First-principles data

Lu2HgS4 (Fd-3m, no. 227), (111) surface plane | r2SCAN+rVV10 | surface energy 0.8 J/m2
Au3InBi (Cc, no. 9), (101) surface plane | r2SCAN+rVV10 | surface energy 0.7 J/m2
BaNiPb3 (I4mm, no. 107), (100) surface plane, no spin | r2SCAN+rVV10 | surface energy 0.7 J/m2
CsCaAs (P63/mmc), (0001) surface | r2SCAN+rVV10 (remark: may be polar) | surface energy 0.4 J/m2
CaCuAs (P63/mmc), (10-13) surface | r2SCAN+rVV10 | surface energy 1.2 J/m2
NiRhP (P4/nmm), (111) surface, no spin | r2SCAN+rVV10 | surface energy 1.9 J/m2
PaRu3 (Pm-3m, no. 221), (221) surface plane | PBE | surface energy 2.1 J/m2
SmVB4 (Pbam), (101) surface | r2SCAN | surface energy 2.8 J/m2
cubic Laves phase SrIr2, (111) surface plane, another cut | r2SCAN | surface energy 1.4 J/m2
Cs2Zn5O6 (P-4m2), (001) surface | r2SCAN+rVV10 | surface energy 0.6 J/m2
Mg5Cu3Sb5 (P3m1, no. 156), (0001) surface plane | r2SCAN | surface energy 0.6 J/m2
Y5CuPb3 (P63/mcm, no. 193), (0001) surface plane | PBE | surface energy 1.0 J/m2